crystal, system, theory, remark, initial-state O 1s binding-energy shift (relative to its element's mean in the defect-free film) [eV], initial-state O 1s binding-energy shift (relative to the same atom without the defect) [eV]
amorphous InGaZnO₄, "O atom (bonded to 1 In, 1 Ga and 2 Zn; 2.79 Å from the defect) at an O vacancy holding one H (charge +1; as H on metal; the missing O was bonded to 1 In and 2 Ga; nearest metals Ga at 1.9 Å, Ga at 2.1 Å, In at 2.3 Å, Zn at 2.8 Å and Zn at 3.1 Å)", r2SCAN meta-GGA, "not checked against measurements; a learned potential made the glass; includes a lasting rearrangement of the glass; without the cell's charged background, about 0.2 eV higher per unit of positive charge; with the core hole its sign may differ", 0.25, -0.13